Calculated properties

LAK on r²SCAN geometries predicts that a Zn atom (with a share of the trapped electrons; neighbours O at 1.94, 2.00 and 2.03 Å; nearest metal Zn at 2.45 Å; 1.77 Å from the defect) at an O vacancy (charge 0; the missing O was bonded to 4 Zn; nearest metals Zn at 1.6 Å, Zn at 1.8 Å, Zn at 1.8 Å, Zn at 2.9 Å and Zn at 3.1 Å) in amorphous multicomponent oxide with In, Ga and Zn cations in a mole ratio of 1:3:6 (remark: such values missed their lab check; a learned potential made the glass) has a ⁶⁷Zn quadrupolar coupling constant C_Q of 19.4 MHz and an electric field gradient asymmetry parameter of 0.17.

LAK on r²SCAN geometries predicts that a Zn atom (bonded to 4 O; 2.77 Å from the defect) at an O vacancy holding one H (charge -1; as H on metal; the missing O was bonded to 4 Zn; nearest metals Zn at 1.6 Å, Zn at 1.6 Å, Zn at 1.8 Å, Zn at 2.1 Å and Zn at 3.3 Å) in amorphous In-Zn mixed oxide with a molar In-to-Zn ratio of 1:2 (remark: such values missed their lab check; a learned potential made the glass; it may ionize in a larger cell; metals trap two of the electrons, and in HSE06 such forms are almost never as stable as charge +1) has a ⁶⁷Zn quadrupolar coupling constant C_Q of 16.0 MHz.

LAK on r²SCAN geometries predicts that a Zn atom (bonded to 4 O; 3.30 Å from the defect) at an O vacancy holding one H (charge +1; as H on metal; the missing O was bonded to 2 Ga and 1 Zn; nearest metals Ga at 1.6 Å, Ga at 2.0 Å, Zn at 2.5 Å, Zn at 3.1 Å and Zn at 3.3 Å) in amorphous Ga-Zn mixed oxide with a molar Ga-to-Zn ratio of 1:1 (remark: such values missed their lab check; a learned potential made the glass) has a ⁶⁷Zn quadrupolar coupling constant C_Q of -30.0 MHz.

r²SCAN predicts that a Zn atom (bonded to 4 O; 2.60 Å from the defect) at interstitial H (charge -1; as a hydroxyl; nearest metals Zn at 2.5 Å, Ga at 2.5 Å, Zn at 2.6 Å, Ga at 2.7 Å and Zn at 2.8 Å) in amorphous Ga-Zn oxide (Ga:Zn = 1:2) (remark: such values missed their lab check; a learned potential made the glass; it may ionize in a larger cell; metals trap two of the electrons, and in HSE06 such forms are almost never as stable as charge +1) has a ⁶⁷Zn quadrupolar coupling constant C_Q of 13.7 MHz and an electric field gradient asymmetry parameter of 0.45.

r²SCAN predicts that a Zn atom (with a share of the trapped electrons; neighbours O at 1.96, 1.96 and 2.13 Å; nearest metal In at 2.61 Å; 4.0 Å from the defect) at interstitial H (charge -1; as a hydroxyl; nearest metals Zn at 2.3 Å, Zn at 2.3 Å, Zn at 2.5 Å, Zn at 2.5 Å and In at 2.6 Å) in amorphous In-Zn mixed oxide with a molar In-to-Zn ratio of 1:5 (remark: such values missed their lab check; a learned potential made the glass; it may ionize in a larger cell; metals trap two of the electrons, and in HSE06 such forms are almost never as stable as charge +1) has a ⁶⁷Zn quadrupolar coupling constant C_Q of 17.7 MHz and an electric field gradient asymmetry parameter of 0.57.

r²SCAN predicts that a Zn atom (bonded to 4 O; 3.39 Å from the defect) at an O vacancy (charge +2; the missing O was bonded to 2 In and 1 Zn; nearest metals In at 2.4 Å, In at 2.4 Å, Zn at 2.7 Å, Zn at 3.0 Å and Zn at 3.4 Å) in amorphous In-Zn mixed oxide with a molar In-to-Zn ratio of 1:3 (remark: such values missed their lab check; a learned potential made the glass) has a ⁶⁷Zn quadrupolar coupling constant C_Q of 22.0 MHz and an electric field gradient asymmetry parameter of 0.09.

LAK on r²SCAN geometries gives a Zn atom (bonded to 4 O at 1.95 to 2.03 Å) in amorphous Ga-Zn mixed oxide with a molar Ga-to-Zn ratio of 1:5 (quenched, defect-free, sample ID 7) (remark: such values missed their lab check; a learned potential made the glass) a ⁶⁷Zn quadrupolar coupling constant C_Q of 11.6 MHz.